Calculated properties

Calculations on an ultrathin sheet of SnHgSeTe (in-plane strain: +0.75%, biaxial) with PBEsol (remark: doubtful) yield an EA of 4.61 eV.
With rSCAN, we obtain for a sheet of PbZrBr6 (+1.5% biaxial strain in its plane) an EA of 4.32 eV.
With PBEsol, we obtain for an ultrathin sheet of GeSb₂Se₂Te₂ (remark: doubtful) an EA of 3.94 eV.
With PBEsol, we obtain for an ultrathin sheet of GeSe (in-plane strain: +1%, biaxial) an EA of 3.50 eV.
With r2SCAN+D3(BJ), we obtain for an ultrathin sheet of BiSbSeTe₂ (in-plane strain: +4%, biaxial) (remark: doubtful) an EA of 4.95 eV.
With LDA, we obtain for an ultrathin sheet of PbO an EA of 2.35 eV.
Calculations on an ultrathin sheet of BiAsSeTe₂ with PBE (remark: doubtful) yield an EA of 4.51 eV.
With HSE06, we obtain for a sheet of GeBiSbTe4 (remark: doubtful) an EA of 4.16 eV.
With r²SCAN, we obtain for an ultrathin sheet of NbOI₂ an EA of 4.26 eV.
With HSE06@PBE, we obtain for an ultrathin sheet of MoSe₂ (in-plane strain: -1%, biaxial) an EA of 3.37 eV.
With PW91, we obtain for an ultrathin sheet of Sb₄S₃SeTe₂ (remark: doubtful) an EA of 4.54 eV.
With HSEsol, we obtain for an ultrathin sheet of HfSe₂ an EA of 4.85 eV.
Calculations on an ultrathin sheet of GaS (in-plane strain: +4.5%, biaxial) with PBE0@PBE yield an EA of 4.01 eV.
With PBE, we obtain for an ultrathin sheet of ordered WSe₁.₅S₀.₅ (remark: doubtful) an EA of 3.78 eV.
Calculations on an ultrathin sheet of WMo₂S₆ (in-plane strain: +3.6%, biaxial) with TPSS yield an EA of 4.85 eV.
Calculations on an ultrathin sheet of NbMo₂ReS₈ (in-plane strain: +2%, biaxial) with PBE yield an EA of 4.76 eV.
Calculations on an ultrathin sheet of AlCl₃ with HSE06@PBE yield an EA of 1.79 eV.
Calculations on an ultrathin sheet of ordered Sn₀.₅Ge₀.₅Se with PBEsol (remark: doubtful) yield an EA of 3.76 eV.
Calculations on an ultrathin sheet of Bi₃Sb₃Se₂STe₆ (in-plane uniaxial ε = +1.5%, ⊥ shortest lattice translation) with PBE (remark: doubtful) yield an EA of 4.97 eV.
Calculations on a sheet of MgI2 with PW91 yield an EA of 2.86 eV.
Calculations on an ultrathin sheet of CaPb₃I₈ (in-plane strain: +3%, biaxial) with HSE06@PBE yield an EA of 3.74 eV.
Calculations on a sheet of CrOI with r²SCAN (remark: not the ground state) yield an EA of 4.40 eV.
Calculations on an ultrathin sheet of PbCl₂ with r²SCAN yield an EA of 4.12 eV.
With PBE, we obtain for a sheet of WMoTe4 (+1.6% biaxial strain in its plane) an EA of 3.92 eV.
With HSE06@PBE, we obtain for an ultrathin sheet of SnO₂ an EA of 5.56 eV.
With HSE06@PBE, we obtain for an ultrathin sheet of HgNbSeS₂ an EA of 4.24 eV.
With PBEsol, we obtain for an ultrathin sheet of ZrSnS₄ an EA of 6.29 eV.
With LDA, we obtain for an ultrathin sheet of In₃GaSe₃S (in-plane strain: +1.2%, biaxial) an EA of 4.65 eV.
Calculations on a sheet of Cr2I2ClBr3 (+0.5% biaxial strain in its plane) with PBE (remark: doubtful) yield an EA of 4.92 eV.
With PBEsol, we obtain for an ultrathin sheet of CdBiO₂Cl an EA of 3.65 eV.
Calculations on an ultrathin sheet of PbS (keeping the PbSe lattice) with LDA yield an EA of 3.40 eV.
Calculations on an ultrathin sheet of WSSe with r²SCAN (remark: doubtful) yield an EA of 4.18 eV.